{"formula": "a-InGaZnO4 (cooling rate 3 K/ps)", "case": "Ga atom (bonded to 4 O; 2.86 Å from the defect) at an O vacancy (charge 0; the missing O was bonded to 1 Ga and 2 Zn; nearest metals Ga at 1.4 Å, Zn at 1.8 Å, Zn at 1.9 Å, Ga at 2.9 Å and Ga at 3.0 Å)", "xc": "HSE06 on r²SCAN geometries", "remark": "such values missed their lab check; a learned potential made the glass", "quadrupole coupling C_Q of ⁷¹Ga [MHz]": -13.9}